Simulation summary

- Bi₂Pt₂Pd (R3̄m), +2% isotropic strain within the (0001) plane: PBEsol lowest zone-center optical phonon frequency (negative if imaginary) 74.09 cm⁻¹